PET-OMAD-S (machine-learned potential) run on ordered GaAs₀.₈Sb₀.₂ [R3m], at a pressure of 1.5 GPa finished: lowest Γ-point phonon frequency excluding acoustic modes (imaginary reported as negative) = 37.58 cm⁻¹